We ran r²SCAN+SOC on Al(SO4)(OH) in C2/c and found that its valence-band spin splitting is 0.00 meV, its linear-in-k valence-band spin-splitting parameter is 0.00 eV Å, its magnitude of the conduction-band spin splitting is 0.00 meV and its conduction band spin splitting parameter α$_c$ is 0.00 eV Å.
When NiGeTe$_4$ in P2/m is calculated with r²SCAN+rVV10, the ρλ product along the least favorable axis is 19.3 ×10⁻¹⁶ Ω m².
We ran DFT-HSE06 on PbU$_4$O$_{12}$ (lead uranium oxide) in C2/m and found that its calculated smallest valence-to-conduction band separation at the same k-point is 2.96 eV.
We ran r²SCAN+rVV10 on Ba$_2$Rh$_3$Bi$_4$ intermetallic in Fmmm and found that its magnetic polarization J is 0.038 T and its Fermi-level spin polarization is 45 %.
We ran DFT-r2SCAN on Y$_2$Mg$_2$Cu$_3$ intermetallic in C2/m and found that its imaginary dielectric function ε$_2$ (interband only) at 0.5 eV is 99, its imaginary dielectric function ε$_2$ (interband only) at 0.75 eV is 61, its imaginary dielectric function ε$_2$ (interband only) at 1 eV is 36, its imaginary dielectric function ε$_2$ (interband only) at 1.25 eV is 25, its imaginary dielectric function ε$_2$ (interband only) at 1.5 eV is 19 and its imaginary dielectric function ε$_2$ (interband only) at 2 eV is 14.
We ran DFT-r2SCAN on Mg2Rh3Al in Cmmm and found that its Fermi-level density of states is 0.35 per eV per atom.
When TaMo$_2$O$_8$ (tantalum molybdenum oxide) in Cm is calculated with r²SCAN+U, the effective mass of electrons is 1.50 m_e.
We ran DFT-r2SCAN on LaIr$_4$Ge$_2$ (lanthanum iridium germanide) in P4$_2$/mnm and found that its incompressibility is 204 GPa.
When C16H13N3O in Pc is calculated with r²SCAN+rVV10, the formation energy is -0.08 eV/atom.
We ran DFT-r2SCAN on Cu$_4$AgIn intermetallic in F$\bar{4}$3m and found that its incompressibility is 124 GPa.
We ran DFT-r2SCAN on CsCl-type AuY and found that its ħω_p (intraband, unscreened) is 5.55 eV, its first (lowest) plasmon energy is 11.09 eV, its −ε$_1$/ε$_2$ at 633 nm is 0.52, its solar absorptivity of the opaque material is 38 %, its fraction of daylight transmitted by a 10-nm-thick film is 53 % and its average interband ε₂ between 800 and 2500 nm is 27.
We ran r²SCAN+U+rVV10 on Cs$_3$SrMn$_2$Br$_9$ (cesium strontium manganese bromide) in P$\bar{3}$m1 and found that its highest spin moment in any atom-centred sphere is 4.53 Bohr magnetons.
When ZrPdAu$_4$ intermetallic in C2/m is calculated with DFT-r2SCAN, the single-crystal elastic constant C46 is -16.1 GPa.
When BaLa$_2$H$_8$ (barium lanthanum hydride) in Immm is calculated with DFT-r2SCAN, the effective mass of electrons is 1.40 m_e.
We ran DFT-r2SCAN on Zr$_2$FeGe$_2$ (zirconium iron germanide) in C2/m and found that its Zr 4d orbital occupancy per atom is 3.1, its occupied Zr 4d band center relative to the Fermi level is -2.16 eV, its Fe 3d orbital occupancy per atom is 6.8, its occupied Fe 3d band center relative to the Fermi level is -2.45 eV, its Ge 4s orbital occupancy per atom is 1.3 and its occupied Ge 4s band center relative to the Fermi level is -9.46 eV.
When Ba2MnNbO6 in I4/mmm is calculated with r²SCAN+SOC, the orbital contribution to the Mn magnetic moment with spins oriented along the c axis is -0.026 Bohr magnetons and the orbital moment μ$_L$ of Mn with magnetisation parallel to [1 $\bar{1}$ 0] is -0.004 Bohr magnetons.
We ran DFT-r2SCAN on TiNbCrIr intermetallic in F$\bar{4}$3m and found that its formation energy is -0.42 eV/atom.
We ran r²SCAN+rVV10 on Na$_3$LaY$_2$Se$_6$ (sodium lanthanum yttrium selenide) in C2/m and found that its average Bader volume per Na atom is 9.6 Å3, its average Bader volume per La atom is 21.5 Å3, its average Bader volume per Y atom is 15.2 Å3 and its average Bader volume per Se atom is 38.8 Å3.
When GdMnB$_4$ (gadolinium manganese boride) in Pbam is calculated with DFT-r2SCAN, the G is 189 GPa, the tensile modulus is 426 GPa, the Poisson's ratio is 0.13, the ρ$_{calc}$ is 7.18 g/cm3, the incompressibility K is 189 GPa and the A$_U$ is 0.13.
We ran DFT-r2SCAN on Lu$_2$Co$_2$Pb intermetallic in Cmmm and found that its average Bader volume per Lu atom is 15.8 Å3, its average Bader volume per Co atom is 18.0 Å3 and its average Bader volume per Pb atom is 33.4 Å3.
We ran r²SCAN+rVV10 on Y$_3$Ag$_3$ZrSe$_8$ (yttrium silver zirconium selenide) in R$\bar{3}$m and found that its Zr NQCC (absolute value) is 1.51 MHz and its highest ν$_{NQR}$(Zr) is 0.453 MHz.
When Ag$_2$ScAlO$_4$ (silver scandium aluminum oxide) in P$\bar{3}$m1 is calculated with DFT-HSE06, the calculated E$_{gap}$ is 2.96 eV.
When TaNi3S4 in P-43m is calculated with DFT-r2SCAN, the asymmetry parameter of the electric field gradient at S is 0.00, the S NQCC (absolute value) is 11.0 MHz and the highest ν$_{NQR}$(S) is 5.48 MHz.
When Sr$_2$PaVS$_6$ (strontium protactinium vanadium sulfide) in P2$_1$/c is calculated with DFT-r2SCAN, the V/N is 23.6 A^3/atom.
When Ta$_3$SbS$_8$ in P6$_3$mc is calculated with DFT-r2SCAN, the Ta 5d orbital occupancy per atom is 3.7, the Sb 5s orbital occupancy per atom is 1.8, the occupied Sb 5s band center relative to the Fermi level is -9.04 eV, the Sb 5p orbital occupancy per atom is 2.3, the S 3p orbital occupancy per atom is 4.5 and the occupied S 3p band center relative to the Fermi level is -3.80 eV.
When FeMn$_7$Ca$_5$Sr$_3$O$_{24}$ in Cm is calculated with DFT-HSE06, the calculated E$_{gap}$ is 0.00 eV.
When CuRuTaO$_6$ (copper ruthenium tantalum oxide) in P4$_2$nm is calculated with DFT-r2SCAN, the hole effective mass in the ab plane is 1.5 m_e and the effective hole mass along the crystallographic c axis is 1.5 m_e.
When Li2TlAgCl6 in R3 is calculated with r²SCAN shifted to the HSE06 gap, the calculated onset–gap separation (E$_{onset}$ − E$_{gap}$) is 0.20 eV, the absorption threshold for vertical transitions at α = 10 μm⁻¹ is 2.78 eV, the absorption coefficient at 589 nm from direct transitions is 0.00 per μm and the ideal solar cell efficiency for a 0.5 μm thick absorber with direct absorption only is 12.9 %.
We ran DFT-r2SCAN on V$_2$CrPd intermetallic in P4/mmm and found that its reflectivity at 450 nm is 56 %, its reflectivity at 550 nm is 57 %, its reflectivity at 633 nm is 54 % and its reflectivity at 650 nm is 54 %.
We ran DFT-r2SCAN on BaPtCuZn intermetallic in R3m and found that its width of the photon-energy range with hyperbolic dispersion is 0.00 eV and its average interband ε₂ between 800 and 2500 nm is 33.
We ran r²SCAN+rVV10 shifted to the HSE06 gap on C$_{17}$H$_{16}$BrNO in P2$_1$ and found that its refractive index n (λ → ∞) is 1.78, its optical permittivity ε$_{opt}$ is 3.18, its real refractive index (589 nm) is 1.83, its optical birefringence (λ → ∞) is 0.207, its refractive-index anisotropy at 589 nm is 0.237 and its V-number is 22.
When orthorhombic perovskite neodymium scandate is calculated with DFT-r2SCAN, the incompressibility is 174 GPa.